DFT results

Crystal & Space group & Case & Functional & Result \\
\hline
TiZn$_2$Ge & P4/mmm & - & r²SCAN & net spin moment 0.00 μB/atom \\
MnFeB & Ima2 & - & r²SCAN & ρ$_{calc}$ 7.12 g/cm^3; signed distance to the hull of all other phases (positive above) 87 meV per atom; E$_{coh}$ 4.92 eV/atom; DOS(E$_F$) 0.56 per eV per atom \\
BaMg11 & I41/amd & (001) surface & r²SCAN & surface formation energy 0.77 J/m^2 \\
Bi2In2Se5 & P-3m1 & - & r2SCAN+rVV10 & rigidity modulus 17 GPa; Young's modulus of elasticity 43 GPa \\
Pu$_2$O$_2$Te & I4/mmm & - & r²SCAN & Wulff shape elongation 1; flatness of the equilibrium crystal shape 1.41; fractional area of the dominant set of symmetry-equivalent faces on the Wulff polyhedron 46 %; mean specific surface energy of the Wulff polyhedron 0.708 J/m^2; E$_{form}$ (5 nm NP) -2.801 eV/atom; Wulff crystal sphericity 0.91 \\
NaSrP & P-62m & - & DD-r2SCANH with spin-orbit coupling & offset of the lowest direct gap above the band gap computed with DD-r²SCANH 0.00 eV \\
Hf$_5$OsSb$_2$ & I4/mcm & - & r²SCAN & rigidity modulus 58 GPa; Young's modulus of elasticity 151 GPa \\
Li$_3$Cr$_2$VO$_6$ & C2/m & - & r2SCAN+U & ρ$_{calc}$ 4.26 g/cm^3; signed distance to the hull of all other phases (positive above) 6 meV per atom \\